r2SCAN gives Ba2ThPoO6 in R-3 an absolute value of the nuclear quadrupole coupling constant of thorium of 1301 MHz, a highest NQR transition frequency for Th of 390 MHz, a principal EFG component Vzz at the Po site of -0.65 ×10²¹ V/m², a Po-site field-gradient asymmetry parameter of 0.00, a principal EFG component Vzz at the O site of 2.92 ×10²¹ V/m² and an O-site field-gradient asymmetry parameter of 0.71.

r2SCAN predicts that tetragonal Ca2LaZn2 in P4/mbm, No. 127 has an absolute value of the nuclear quadrupole coupling constant of lanthanum of 24.7 MHz, a highest NQR transition frequency for La of 5.29 MHz, a principal EFG component Vzz at the Zn site of -3.84 ×10²¹ V/m², a Zn-site field-gradient asymmetry parameter of 0.75, an absolute value of the nuclear quadrupole coupling constant of zinc of 11.3 MHz and a highest NQR transition frequency for Zn of 3.12 MHz.

r2SCAN+rVV10 predicts that monoclinic C10H8Cl2N2S2Sn in C2/c, No. 15 has an absolute value of the nuclear quadrupole coupling constant of chlorine of 34.6 MHz and a highest NQR transition frequency for Cl of 17.3 MHz.

r2SCAN gives hexagonal Na2LiAs in P63/mmc, No. 194 an absolute value of the nuclear quadrupole coupling constant of lithium of 0.269 MHz, a highest NQR transition frequency for Li of 0.134 MHz, a principal EFG component Vzz at the As site of 5.33 ×10²¹ V/m², an As-site field-gradient asymmetry parameter of 0.00, an absolute value of the nuclear quadrupole coupling constant of arsenic of 40.1 MHz and a highest NQR transition frequency for As of 20.0 MHz.

r2SCAN gives tetragonal BaMg2Al2 in I4/mmm, No. 139 an absolute value of the nuclear quadrupole coupling constant of magnesium of 1.63 MHz, a highest NQR transition frequency for Mg of 0.489 MHz, a principal EFG component Vzz at the Al site of -0.31 ×10²¹ V/m², an Al-site field-gradient asymmetry parameter of 0.00, an absolute value of the nuclear quadrupole coupling constant of aluminum of 1.11 MHz and a highest NQR transition frequency for Al of 0.333 MHz.

r2SCAN predicts that monoclinic Li3Bi2ScS6 in C2/m, No. 12 has an absolute value of the nuclear quadrupole coupling constant of scandium of 1.84 MHz and a highest NQR transition frequency for Sc of 0.379 MHz.

r2SCAN gives monoclinic Pd2Cu2Ag7 in C2/m, No. 12 an absolute value of the nuclear quadrupole coupling constant of copper of 10.2 MHz and a highest NQR transition frequency for Cu of 5.35 MHz.

r2SCAN+U predicts that perovskite KCuF3 in I4/mcm has an absolute value of the nuclear quadrupole coupling constant of copper of 116 MHz and a highest NQR transition frequency for Cu of 61.0 MHz.

r2SCAN gives orthorhombic Mg2PdAg5 in Pbam, No. 55 an absolute value of the nuclear quadrupole coupling constant of palladium of 84.0 MHz and a highest NQR transition frequency for Pd of 25.1 MHz.

r2SCAN+rVV10 predicts that rhombohedral Tl2BiInCl6 in R3, No. 146 has an absolute value of the nuclear quadrupole coupling constant of indium of 20.7 MHz and a highest NQR transition frequency for In of 3.45 MHz.

r2SCAN gives Sr2BiSbO6 in Pn-3 an absolute value of the nuclear quadrupole coupling constant of antimony of 1.82 MHz, a highest NQR transition frequency for Sb of 0.547 MHz, a principal EFG component Vzz at the O site of 8.71 ×10²¹ V/m², an O-site field-gradient asymmetry parameter of 0.16, an absolute value of the nuclear quadrupole coupling constant of oxygen of 5.39 MHz and a highest NQR transition frequency for O of 1.61 MHz.

r2SCAN gives NaPd3H2 in Cmmm an absolute value of the nuclear quadrupole coupling constant of hydrogen of 0.012 MHz and a highest NQR transition frequency for H of 0.010 MHz.